First-principles data

| Compound | Space group | Theory | Result |
|---|---|---|---|
| Ba3CaW2O6F8 | P1 | DFT-PBEsol | avg. distance from Ca to its 10 NNs 2.643 Å |
| Ba2CaMgN8 | C2 | DFT-r2SCAN | avg. distance from Ca to its 10 NNs 2.661 Å; avg. distance from Mg to its 10 NNs 2.720 Å |